rSCAN gives HfAg2Cs2Se2S2 in C2, No. 5 (remark: doubtful: it includes the strain energy of another functional's geometry) an energy relative to the composition-weighted average of Cs2Ag2HfSe4 and Cs2Ag2HfS4 in their C222 forms of 1.221 meV per atom.